DFT results

AM05 predicts that trigonal Ga6Sb5As in #156 (remark: doubtful: it includes the strain energy of another functional's geometry) has an enthalpy of formation of -0.16 eV/atom. MACE-MPA-0 (machine-learned potential) gives tetragonal Sr2HfNbO6 in #123 an enthalpy of formation of -3.19 eV/atom. PBE+D3(BJ) predicts that trigonal Ta2NbMoSe8 in #156 has an enthalpy of formation of -0.78 eV/atom. LDA gives trigonal copper aluminium ditelluride in #156 (remark: doubtful: it includes the strain energy of another functional's geometry) an enthalpy of formation of -0.23 eV/atom. PBE gives monoclinic SnSi2 in #8 (remark: doubtful: it includes the strain energy of another functional's geometry) an enthalpy of formation of 0.16 eV/atom. PBE+U gives orthorhombic Gd2Ir3Al9 in #63 an enthalpy of formation of -0.85 eV/atom. PBE+D3(BJ) predicts that orthorhombic Na2La2Sb2O in #44 (remark: doubtful: it includes the strain energy of another functional's geometry) has an enthalpy of formation of -1.41 eV/atom. PBE+D3(BJ) gives monoclinic BiInTa2Se8 in #3 an enthalpy of formation of -0.52 eV/atom. LDA predicts that Ge3Si in P-4m2 has an enthalpy of formation of 0.01 eV/atom. PBEsol gives trigonal HfNb2N3 in #164 an enthalpy of formation of -1.48 eV/atom. MACE-MPA-0 (machine-learned potential) predicts that orthorhombic ScBa2Cu3O7 in #47 has an enthalpy of formation of -1.89 eV/atom. SCAN predicts that hexagonal La5Bi3 in #193 (remark: doubtful: it includes the strain energy of another functional's geometry) has an enthalpy of formation of -0.98 eV/atom.